First-principles data

Mg2MoPd9 (P4/mmm) | optPBE-vdW | D(E) averaged from about 0.4 eV below to about 0.4 eV above EF: 0.789 states/eV per atom
Sn3Ir4MgSr2 (P-4m2), Al-on-Sn substitution (Al_{Sn}) (5-fold site), Al doping level: 16.7% | PBEsol | D(E) averaged from about 0.4 eV below to about 0.4 eV above EF: 0.403 states/eV per atom
Sn2NiY6 (P-62m) | LDA | D(E) averaged from about 0.4 eV below to about 0.4 eV above EF: 1.365 states/eV per atom
Pd2B (Pnnm), Mo-on-Pd substitution (Mo_{Pd}), 1 out of 16 | GAM | D(E) averaged from about 0.4 eV below to about 0.4 eV above EF: 0.355 states/eV per atom
Ba2YPdO6 (Fm-3m) | PBEsol (remark: doubtful: the average over energy may be far from the value at the Fermi level itself, and can even change the other way) | D(E) averaged from about 0.4 eV below to about 0.4 eV above EF: 0.711 states/eV per atom
YbMgGe (Pnma), neutral Mg-on-Ge antisite, 24-atom cell | PBEsol | D(E) averaged from about 0.4 eV below to about 0.4 eV above EF: 4.223 states/eV per atom
Al3Ti2Hf4C3 (C2/c) | HSE06 | D(E) averaged from about 0.4 eV below to about 0.4 eV above EF: 0.269 states/eV per atom
Pd5CrP (P4/mmm), neutral Cr vacancy (V_{Cr}), 28-atom supercell | HSE06 | D(E) averaged from about 0.4 eV below to about 0.4 eV above EF: 0.305 states/eV per atom | spin polarization near the Fermi level: 27.51 % | net magnetic moment of the simulation cell (spin only): 10.36 μ_B | maximum local spin moment: 3.695 μ_B
Al2Zn4Ca (I4/mmm), neutral Ca vacancy (V_{Ca}), 28-atom supercell | HSE03 | D(E) averaged from about 0.4 eV below to about 0.4 eV above EF: 0.298 states/eV per atom
Ca2RuZn3 (R-3m), La substituting for Ca, 1 in 8 | PBEsol | D(E) averaged from about 0.4 eV below to about 0.4 eV above EF: 0.541 states/eV per atom
Mn2B (I4/mcm), Mg substituting for Mn, 1 in 16 | r2SCAN (remark: doubtful) | D(E) averaged from about 0.4 eV below to about 0.4 eV above EF: 0.423 states/eV per atom | spin polarization near the Fermi level: -20.07 % | net magnetic moment of the simulation cell (spin only): 6.346 μ_B | maximum local spin moment: 2.904 μ_B
CdMgTe2 (C2/m), neutral Cd-on-Te antisite (Cd_{Te}) (next to 2 Cd and 4 Mg), 48-atom supercell | OFR2 | D(E) averaged from about 0.4 eV below to about 0.4 eV above EF: 0.109 states/eV per atom
In6Se3S2 (C2/m), neutral In vacancy (V_{In}) (next to 3 S), 33-atom supercell | MS0 (remark: doubtful) | D(E) averaged from about 0.4 eV below to about 0.4 eV above EF: 0.168 states/eV per atom
Hf5Sb3 (Fmmm), neutral H at an interstitial site (H_{i}), 32-atom supercell | optPBE-vdW | D(E) averaged from about 0.4 eV below to about 0.4 eV above EF: 0.457 states/eV per atom
IrMn3 (Pm-3m), neutral Mn vacancy (V_{Mn}), 32-atom supercell | r2SCAN (remark: doubtful: the cells may differ in a second way, such as a distortion that only some of them made, so their differences needn't come from the stated change) | D(E) averaged from about 0.4 eV below to about 0.4 eV above EF: 0.686 states/eV per atom | spin polarization near the Fermi level: -5.15 %
ZrHf4Se8Te2 (P3m1), neutral Hf vacancy (V_{Hf}) (site 2 of 4), 45-atom supercell | rev-vdW-DF2 | D(E) averaged from about 0.4 eV below to about 0.4 eV above EF: 0.174 states/eV per atom